compound & symmetry & theory & result \\
\hline
Lu2 O7 V2 & C2/m & HSE06 & V/N 13.8 Å^3/atom \\
Fe5 Si3 Zr1 (1 1 3) & P4/mmm & r2SCAN & γ_surf 2.04 J/m^2 \\
Mg1 O3 V1 & P-1 & r2SCAN & E_f -2.81 eV per atom \\
Li4 S4 Ti1 & I-42m & r2SCAN & V/N 20.5 Å^3/atom \\
Al2 Si1 Te1 & P-4m2 & AFQMC on cohesion (with the RPA's size correction) & cohesive energy from auxiliary-field quantum Monte Carlo 3.78 eV per atom; proportion of the cohesion energy arising from correlation effects 38.9 % \\
tetragonal Sr2ZnMoO6 & - & r2SCAN & E_f -2.59 eV per atom \\
S2 Ta2 Te1 & P21/m & r2SCAN & shear modulus μ 41 GPa; modulus of elasticity 105 GPa \\
Ti3Te2 & I4/mmm & PBEsol+DMFT at 600 K with a fixed double counting & smaller of the magnetic-ion shares of the valence and conduction band edge states in DMFT, taken as 0 when no gap exists or a wide band sets it 0.00 % \\